Calculated properties

AM05 run on tetragonal Zr2V4TaMoGe4 (I4mm) (remark: doubtful: it includes the strain energy of another functional's geometry) finished: formation energy = -0.52 eV per atom
PET-OMAD-S (machine-learned potential) run on rhombohedral PbZrN2 (R-3m) finished: formation energy = -0.72 eV per atom
GGA-PBEsol run on rhombohedral CoCrF6 (R-3) finished: formation energy = -2.22 eV per atom
rev-vdW-DF2 run on Ti2STe3 (Pm) finished: formation energy = -0.91 eV per atom
PET-MAD-S 1.6 (machine-learned potential) run on trigonal Mg7Bi2 (P-31m) finished: formation energy = -0.01 eV per atom
r2SCAN+SOC run on orthorhombic Nb3CAs (Cmcm) finished: formation energy = -0.70 eV per atom
SevenNet-l3i5 (machine-learned potential) run on NbMoSi3C5 (R3m) finished: formation energy = 0.07 eV per atom
GGA-PBEsol run on orthorhombic NiAg5 (Cmmm) finished: formation energy = 0.12 eV per atom